| Formula | Method | Remark | Thermochemical onset at 0 K [eV] |
|---|---|---|---|
| gas-phase dissociative electron attachment e⁻ + SiMe3(OEt) → SiMe3 + OEt⁻ | B2GP-PLYP-D3(BJ)//ωB97X-D3(BJ) | not checked against measurements | 3.42 |